## ordered MgS0.5Te0.5 (P3m1), -3% uniaxial strain along [0001]
LDA results
volume per atom: 26.4 A^3/atom